Relaxed structures from a DFT study of atomic Br adsorbed on Si-terminated tetragonal MoSi2(112) precovered with 12.1 O per nm²

They can include metastable forms and reference structures, such as a clean host or a free molecule. Learned potentials proposed many of the starting structures, and made any amorphous part.

A slab (Mo24O15Si60), relaxed in rev-vdW-DF2 with the first 48 atoms held:
99
Lattice="12.8556 0 0 -3.222 9.6417 0 0 0 25" pbc="T T F"
Si 3.178 3.18 6
Si 9.606 3.18 6
Si -0.039 6.394 6
Si 6.389 6.394 6
Si 3.172 9.608 6
Si 9.6 9.608 6
Si 5.609 2.397 6.673
Si 12.036 2.397 6.673
Si 2.392 5.611 6.673
Si 8.82 5.611 6.673
Si -0.825 8.825 6.673
Si 5.603 8.825 6.673
Mo 1.581 1.583 7.321
Mo 8.009 1.583 7.321
Mo 4.793 4.797 7.321
Mo 11.22 4.797 7.321
Mo 1.576 8.011 7.321
Mo 8.004 8.011 7.321
Si 3.982 0.769 7.968
Si 10.41 0.769 7.968
Si 0.765 3.983 7.968
Si 7.193 3.983 7.968
Si 3.977 7.197 7.968
Si 10.404 7.197 7.968
Si 3.196 3.199 8.641
Si 9.624 3.199 8.641
Si -0.02 6.413 8.641
Si 6.407 6.413 8.641
Si 3.191 9.627 8.641
Si 9.619 9.627 8.641
Mo 5.597 2.385 9.289
Mo 12.024 2.385 9.289
Mo 2.38 5.599 9.289
Mo 8.808 5.599 9.289
Mo -0.836 8.813 9.289
Mo 5.591 8.813 9.289
Si 1.57 1.571 9.937
Si 7.997 1.571 9.937
Si 4.781 4.785 9.937
Si 11.209 4.785 9.937
Si 1.564 7.999 9.937
Si 7.992 7.999 9.937
Si 4 0.787 10.609
Si 10.428 0.787 10.609
Si 0.784 4.001 10.609
Si 7.212 4.001 10.609
Si 3.995 7.215 10.609
Si 10.423 7.215 10.609
Mo 3.2 3.193 11.187
Mo 9.613 3.186 11.215
Mo -0.022 6.422 11.194
Mo 6.391 6.414 11.19
Mo 3.189 9.62 11.244
Mo 9.615 9.622 11.223
Si 5.574 8.804 11.945
Si 5.587 2.43 11.999
Si 12.014 2.374 12.024
Si 2.421 5.557 11.985
Si 8.778 5.615 11.995
Si -0.818 8.803 12.12
Si 1.69 1.674 12.524
Si -1.537 4.864 12.495
Si 4.868 4.907 12.53
Si 8.095 8.043 12.529
Si 1.635 8.084 12.53
Si 8.088 1.637 12.557
Mo 0.823 3.981 13.108
Mo 7.195 4.021 13.114
Mo 10.409 7.179 13.129
Mo 10.412 0.722 13.21
Mo 4.055 0.806 13.204
Mo 3.94 7.246 13.214
Si 6.167 0.566 14.416
Si 5.742 8.717 14.44
Si 10.074 2.709 14.593
Si 2.208 5.809 14.553
Si -2.846 9.063 14.551
O 12.254 0.784 14.668
O 9.078 4.033 14.729
O 0.5 5.522 14.696
O 4.036 8.974 14.785
Si -0.035 2.445 14.941
O 3.952 2.643 14.853
O 5.651 7.063 14.881
Si 5.605 3.203 14.977
Si 2.408 3.35 15.044
Si 6.596 5.622 15.02
Si 9.475 5.739 15.02
Si -0.873 6.499 15.004
Si -0.207 9.112 14.965
O 6.333 1.775 15.551
O 11.371 2.994 15.584
O -1.675 9.546 15.615
O 8.019 6.129 15.748
O 0.078 7.691 15.748
O 2.788 4.812 15.767
O 1.276 2.532 15.989
O 5.758 4.522 16.001
O 10.838 5.785 16.021

A slab (BrMo24O15Si60), relaxed in rev-vdW-DF2 with the first 48 atoms held:
100
Lattice="12.8556 0 0 -3.222 9.6417 0 0 0 25" pbc="T T F"
Si 3.178 3.18 6
Si 9.606 3.18 6
Si -0.039 6.394 6
Si 6.389 6.394 6
Si 3.172 9.608 6
Si 9.6 9.608 6
Si 5.609 2.397 6.673
Si 12.036 2.397 6.673
Si 2.392 5.611 6.673
Si 8.82 5.611 6.673
Si -0.825 8.825 6.673
Si 5.603 8.825 6.673
Mo 1.581 1.583 7.321
Mo 8.009 1.583 7.321
Mo 4.793 4.797 7.321
Mo 11.22 4.797 7.321
Mo 1.576 8.011 7.321
Mo 8.004 8.011 7.321
Si 3.982 0.769 7.968
Si 10.41 0.769 7.968
Si 0.765 3.983 7.968
Si 7.193 3.983 7.968
Si 3.977 7.197 7.968
Si 10.404 7.197 7.968
Si 3.196 3.199 8.641
Si 9.624 3.199 8.641
Si -0.02 6.413 8.641
Si 6.407 6.413 8.641
Si 3.191 9.627 8.641
Si 9.619 9.627 8.641
Mo 5.597 2.385 9.289
Mo 12.024 2.385 9.289
Mo 2.38 5.599 9.289
Mo 8.808 5.599 9.289
Mo -0.836 8.813 9.289
Mo 5.591 8.813 9.289
Si 1.57 1.571 9.937
Si 7.997 1.571 9.937
Si 4.781 4.785 9.937
Si 11.209 4.785 9.937
Si 1.564 7.999 9.937
Si 7.992 7.999 9.937
Si 4 0.787 10.609
Si 10.428 0.787 10.609
Si 0.784 4.001 10.609
Si 7.212 4.001 10.609
Si 3.995 7.215 10.609
Si 10.423 7.215 10.609
Mo 3.185 3.201 11.188
Mo 9.619 3.178 11.207
Mo -0.025 6.423 11.202
Mo 6.39 6.405 11.186
Mo 9.612 9.616 11.223
Mo 3.198 9.621 11.272
Si 5.526 2.501 11.935
Si 5.602 8.773 11.93
Si 12.019 2.374 12.016
Si 2.42 5.557 11.999
Si 8.737 5.581 12.032
Si -0.832 8.803 12.123
Si 8.168 1.599 12.494
Si 1.681 1.673 12.523
Si -1.542 4.854 12.493
Si 8.089 8.031 12.524
Si 1.619 8.085 12.546
Si 4.892 4.912 12.56
Mo 0.811 3.981 13.122
Mo 10.39 7.164 13.125
Mo 10.435 0.71 13.2
Mo 4.041 0.825 13.177
Mo 7.237 3.949 13.157
Mo 3.932 7.263 13.22
Si 6.332 0.747 14.028
Si 5.733 8.762 14.431
Si -2.821 9.073 14.53
Si 10.055 2.697 14.568
Si 2.19 5.827 14.573
O 12.253 0.777 14.669
O 9.055 4.024 14.7
O 0.477 5.532 14.694
O 4.056 9.129 14.744
O 6.527 2.267 14.928
O 5.621 7.095 14.86
Si -0.081 2.443 14.952
O 3.868 2.639 14.962
Si 6.555 5.633 14.952
Si 9.442 5.742 15.008
Si -0.904 6.503 15.004
Si -0.156 9.129 14.979
Si 2.316 3.365 15.095
O 11.323 2.981 15.591
O -1.645 9.579 15.576
O 7.971 6.115 15.721
Si 5.297 3.015 15.784
O 2.725 4.824 15.812
O 0.054 7.689 15.753
O 1.192 2.55 16.041
O 5.671 4.595 15.955
O 10.8 5.785 16.017
Br 5.125 2.083 17.769
